MgSiN2 [P3m1], (11-20) surface, 6.2 Å film / HSE06@PBE / electron affinity 2.67 eV
Y₂Sc₂InN₅ [C2/m] / PBEsol / lattice constant a 10.99 Å / lattice constant b 3.320 Å / lattice constant c 8.056 Å
Ga₃AlAs₄ [R3m], neutral gallium self-interstitial, 32-atom supercell, elemental reference states / PBE (remark: doubtful: it includes the strain energy of another functional's geometry) / defect formation energy 2.81 eV
GeTiO₃, germanium-site antimony in a sheet, 1/6 substitution / PBEsol / lattice constant a 4.994 Å / height between the outermost atoms 4.178 Å / mean distance from the doped site to its 3 nearest neighbours 1.978 Å / change in area per atom 0.229 %
Pt₄GeSi₃ [Pm], neutral platinum vacancy (site 1 of 4), supercell of 32 atoms / r2SCAN+D3(BJ) / density of states within about 0.4 eV of the Fermi level 0.252 states/eV per atom
PtPdSi₂ [Pmc2₁], silicon-site bismuth (next to 4 Pd, 2 Pt and 2 Si), 1/16 substitution / r2SCAN+D3(BJ)-ATM (remark: doubtful: it includes the strain energy of another functional's geometry) / substitution energy 2.08 eV
tetragonal LaOCl [P4/nmm], (100) facet, slab thickness = 10.3 Å / PBE / ionization potential 5.62 eV
diamond cubic Si [Fd-3m], (111) facet, 9.4 Å thick hydrogen-passivated film / LDA (remark: doubtful: it includes the strain energy of another functional's geometry) / surface energy relative to the bulk and H2 molecules 0.103 J/m²
Al2Pd3 [I4/mmm], (110) surface, 8.7 Å film / PBE (remark: doubtful) / density of states within about 0.2 eV of the Fermi level 0.326 states/eV per atom
zinc-blende GaAs [F-43m], (110) facet, slab thickness = 10.0 Å / r2SCAN / mean distance to the nearest neighbour 2.438 Å / distance between the film's outermost nuclei 8.478 Å / shortest distance between two atoms 2.419 Å
L11 PtCu [R-3m] / BLYP / density of states within about 0.2 eV of the Fermi level 0.394 states/eV per atom / mean Fermi velocity 8.007 10⁵ m/s
half-Heusler ScNiSb / PBEsol / calculated smallest direct gap 1.296 eV